## amorphous InGaZnO4 of low density (5.24 g/cm³), O atom (bonded to 1 In, 1 Ga and 2 Zn; 2.96 Å from the defect) at interstitial H (charge -1; as a hydroxyl; nearest metals Zn at 2.5 Å, In at 2.7 Å, Zn at 2.7 Å, Ga at 3.0 Å and Zn at 3.2 Å)
LAK on r²SCAN geometries results
remark: such values missed their lab check; a learned potential made the glass; metals trap two of the electrons, and in HSE06 such forms are almost never as stable as charge +1; includes a lasting rearrangement of the glass
oxygen-17 quadrupolar coupling C_Q: -2.78 MHz